compound	symmetry	system	theory	remark	formation energy [eV]
K2Ag2TiSe4	C222	neutral Ti vacancy, 36-atom cell, from the pure elements	LDA	doubtful: it includes the strain energy of another functional's geometry	6.8
MnYbSb2	P4/nmm	neutral vacant Mn site (Va_Mn), 32-atom supercell, elemental reference states	PBEsol	doubtful	0.1
Al8CuTi3	Imm2	neutral vacant Ti site (Va_Ti) (site 2 of 3), 24-atom supercell, elemental reference states	PET-OMat-S (machine-learned potential)	-	1.8
Hg3Cd3S5Te	Cm	neutral vacant S site (Va_S) (site 3 of 3), 36-atom supercell, elemental reference states	PBEsol	-	2.0
Ba4SbTe2Br	I4/mmm	neutral Te-on-Sb antisite, 40-atom cell, from the pure elements	PBEsol	doubtful	-1.2
CaYTeSe	R3m	neutral N interstitial, 28-atom cell, from the pure elements	r²SCAN	-	-1.8
Au2ZrHf	P4mm	neutral Hf-on-Zr antisite (Hf_Zr), 32-atom supercell, elemental reference states	r²SCAN	-	0.1
W4VTiN6	Pm	neutral vacant N site (Va_N) (site 1 of 6), 24-atom supercell, elemental reference states	HSE06	doubtful: it includes the strain energy of another functional's geometry	0.9
MgCsBr3	P6_3/mmc	neutral vacant Mg site (Va_Mg), 30-atom supercell, elemental reference states	AM05	doubtful: it includes the strain energy of another functional's geometry	6.5
SnY8Sb3Te4	R-3m	neutral vacant Sb site (Va_Sb), 32-atom supercell, elemental reference states	r²SCAN+SOC	doubtful: it includes the strain energy of another functional's geometry	4.0
SnSi6	C2/m	neutral vacant Si site (Va_Si) (site 6 of 6), 42-atom cell, Sn-rich growth conditions	SCAN	doubtful: it includes the strain energy of another functional's geometry	2.4
Sn2Zn	Fm-3m	neutral interstitial Sn (Sn_i), 24-atom cell, Sn-rich growth conditions	vdW-DF3-opt1	doubtful: it includes the strain energy of another functional's geometry	1.3
HgCd6S3Te4	R3m	neutral S-on-Te antisite (S_Te) (site 3 of 4), 42-atom supercell, elemental reference states	r²SCAN+rVV10+SOC	doubtful: it includes the strain energy of another functional's geometry	-0.5
InCa3N3	P6_3/m	neutral vacant In site (Va_In), 28-atom supercell, elemental reference states	MACE-MPA-0 (machine-learned potential)	-	2.8
Zn3SSeTe	Pm	neutral vacant S site (Va_S) (site 2 of 2), 24-atom supercell, elemental reference states	r²SCAN	-	4.0
AgSbO3	C2/m	neutral Ag-on-Sb antisite (Ag_Sb), 30-atom supercell, elemental reference states	r²SCAN	-	6.5